## InZnAg5 (P4/mmm), V_Zn⁰ defect, 28-atom cell, μ_i = μ_i(pure element)
r2SCAN+SOC results
remark: doubtful: it includes the strain energy of another functional's geometry
E_form: 0.64 eV

## NbZrTe4 (C2/m), Zr_Nb⁰ defect, calculated in a cell of 36 atoms
rev-vdW-DF2 results
electronic DOS in a window of about ±0.4 eV centered on the Fermi energy: 0.534 states/eV per atom

## Mg2Ir2LiZn3 (C222)
r²SCAN results
electronic DOS in a window of about ±0.4 eV centered on the Fermi energy: 0.332 states/eV per atom

## TiHf2Si2 (P4/mbm), V_Si⁰ defect, calculated in a cell of 30 atoms
r²SCAN results
electronic DOS in a window of about ±0.4 eV centered on the Fermi energy: 0.818 states/eV per atom